DFT results

With r2SCAN, we obtain for SrCuScS3 (strontium copper scandium sulfide) (Cmcm) an E_f of -1.9 eV/atom.
With r2SCAN, we obtain for NbB2 (C2/m) a calculated density of 6.75 g/cm^3, a ΔE vs. competing phases of 58 meV/atom, a cohesive energy E_c of 6.97 eV/atom and a DOS(E_F) of 0.30 per eV per atom. In experiments on NbB2 (P6/mmm), the cohesive energy is 480.3 kcal/mol (derived from formation enthalpy at 298 K). In experiments on NbB2 (hexagonal, P6/mmm), the density is 6.8 g/cm³ (298 K).
Calculations on Ag7V8O24 (silver vanadium oxide) (P1) with r2SCAN yield a calculated band gap of 0.0 eV.
With r2SCAN, we obtain for Cu4S3 (P63/m) a compression modulus of 65 GPa.